First-principles data

r2SCAN+rVV10 predicts that amorphous B58H33Si9 at 1.526 g/cm³ (remark: a learned potential made the glass) has a Young's modulus of 66.695 GPa, a mean coordination of 5.721, a mean bond length of 1.841 Å, a formation energy of 0.075 eV/atom and a pressure of -1.521 GPa.

r2SCAN+rVV10 gives amorphous B46Si40C14 at 2.492 g/cm³ (remark: a learned potential made the glass) a Young's modulus of 192.966 GPa, a mean bond length of 1.964 Å, a formation energy of 0.305 eV/atom and a pressure of -2.189 GPa.

r2SCAN+rVV10 gives amorphous Si74N26 at 2.535 g/cm³ (remark: a learned potential made the glass) a Young's modulus of 152.382 GPa, a mean coordination of 3.713, a mean bond length of 2.105 Å, a formation energy of -0.277 eV/atom and a pressure of -0.696 GPa.

r2SCAN+rVV10 gives amorphous B59C41 at 1.864 g/cm³ (remark: a learned potential made the glass) a Young's modulus of 187.525 GPa, a mean coordination of 3.932, a mean bond length of 1.644 Å, a formation energy of 0.385 eV/atom and a pressure of -4.342 GPa.

r2SCAN+rVV10 predicts that amorphous Si76H24 at 2.129 g/cm³ (remark: a learned potential made the glass) has a Young's modulus of 89.460 GPa, a mean coordination of 4.000, a mean bond length of 2.348 Å, a formation energy of 0.228 eV/atom and a pressure of 1.209 GPa.

r2SCAN+rVV10 gives a-SiC2N (density 3.256 g/cm³) (remark: a learned potential made the glass) a Young's modulus of 384.422 GPa, a mean coordination of 3.562, a mean bond length of 1.651 Å, a formation energy of -0.068 eV/atom and a pressure of 15.483 GPa.

r2SCAN+rVV10 predicts that amorphous Si72H10C9N9 at 2.497 g/cm³ (remark: a learned potential made the glass) has a Young's modulus of 141.662 GPa, a mean bond length of 2.164 Å, a formation energy of 0.059 eV/atom and a pressure of 1.954 GPa.

r2SCAN+rVV10 predicts that a-SiC0.562 (density 2.618 g/cm³) (remark: a learned potential made the glass) has a Young's modulus of 197.066 GPa, a mean bond length of 2.058 Å, a formation energy of 0.249 eV/atom and a pressure of -5.315 GPa.

r2SCAN+rVV10 gives amorphous Si46N37H17 at 2.351 g/cm³ (remark: a learned potential made the glass) a Young's modulus of 135.325 GPa, a mean bond length of 1.876 Å, a formation energy of -0.604 eV/atom and a pressure of -2.332 GPa.

r2SCAN+rVV10 gives amorphous Si43N29H28 at 2.331 g/cm³ (remark: a learned potential made the glass) a Young's modulus of 117.324 GPa, a mean coordination of 3.590, a mean bond length of 1.904 Å, a formation energy of -0.476 eV/atom and a pressure of 1.921 GPa.

r2SCAN+rVV10 gives a-BCN:H (60 at.% B, 14 at.% C, 8 at.% N and 18 at.% H, density 1.770 g/cm³) (remark: a learned potential made the glass) a Young's modulus of 144.792 GPa, a mean coordination of 4.571, a mean bond length of 1.695 Å, a formation energy of 0.025 eV/atom and a pressure of -1.810 GPa.

r2SCAN+rVV10 gives a-SiBN:H (11 at.% Si, 39 at.% B, 27 at.% N and 23 at.% H, density 2.801 g/cm³) (remark: a learned potential made the glass) a Young's modulus of 348.281 GPa, a mean coordination of 4.290, a mean bond length of 1.693 Å, a formation energy of -0.349 eV/atom and a pressure of 16.119 GPa.

r2SCAN+rVV10 gives a-SiC:H (34 at.% Si, 34 at.% C and 32 at.% H, density 2.197 g/cm³) (remark: a learned potential made the glass) a Young's modulus of 147.844 GPa, a mean bond length of 1.903 Å, a formation energy of 0.027 eV/atom and a pressure of -2.723 GPa.